Calculated properties

Crystal & System & Functional & Remark & E$_{B}$(W 4f7/2) (E$_{F}$ = 0, calibrated to one experimental line) [eV] & ΔE$_{B}$(W 4f7/2) relative to the substrate line [eV] \\
\hline
clean W(110) & surface W atom (bonded to 10 W, and to Sn of the adsorbate; level with the adsorbate-free surface's top heavy atom) beside intact adsorbed Sn(NMe2)4, surface coverage 0.88 nm⁻² & RPBE ΔSCF on r2SCAN+rVV10 geometries & its lab check passed, but had no case like this; at best metastable, as a reacted form is lower & 31.13 & -0.26 \\